Computed values

formula & case & functional & remark & zero-point correction to the activation energy of diffusion [eV] \\
\hline
additional B atom in a-Al60Ti40 & mean over cells & r2SCAN & not checked against measurements; a site's energy may be too low, if the glass itself settled; a most stable site has a host atom moved to another place, and a lower one may have been missed; a learned potential made the glass & -0.01 \\